Computed values

1. amorphous In-Ga-Zn-O (In:Ga:Zn = 3:2:1), In atom (neighbours O at 2.14, 2.14, 2.19, 2.20 and 2.31 Å; H at 1.86 Å; nearest metal Ga at 3.01 Å; 1.86 Å from the defect) at an O vacancy holding one H (charge +1; as H on metal; the missing O was bonded to 3 In and 1 Ga; nearest metals Ga at 2.1 Å, In at 2.2 Å, In at 2.3 Å, In at 2.6 Å and Zn at 3.6 Å): LAK ΔSCF on r2SCAN geometries (remark: not checked against measurements; a learned potential made the glass; without the cell's charged background, about 0.2 eV higher per unit of positive charge) EB(In 3d) − ⟨EB(In 3d, defect-free film)⟩ -0.02 eV
2. amorphous In-Ga-Zn-O (In:Ga:Zn = 3:1:2), In atom (neighbours O at 2.07, 2.09, 2.11, 2.18 and 2.21 Å; nearest metal In at 3.17 Å; 2.94 Å from the defect) at interstitial H (charge +1; as a hydroxyl; nearest metals Zn at 2.2 Å, Ga at 2.5 Å, In at 2.6 Å, In at 2.9 Å and In at 2.9 Å): LAK ΔSCF on r2SCAN geometries (remark: not checked against measurements; a learned potential made the glass; without the cell's charged background, about 0.2 eV higher per unit of positive charge) EB(In 3d) − ⟨EB(In 3d, defect-free film)⟩ 0.04 eV